Simulation summary

thermal-mode ALD Ir on Ir(100) (precursor: Ir(2,4-pentanedionate)(CO)2, co-reactant: O2), doses: 10 Pa for 2 s then 100 Pa for 10 s, with 5 s purges, acac: acetylacetonate by a mean-field microkinetic model on optB88-vdW//rev-vdW-DF2 (worse than guessing on published processes) (remark: this model missed its lab check; the model has no sink for the precursor's carbon, so any that stays limits growth; self-limited growth) => net Ir growth per cycle at 100 °C 2.8 atoms/nm², net Ir growth per cycle at 200 °C 3.0 atoms/nm², net Ir growth per cycle at 300 °C 3.3 atoms/nm²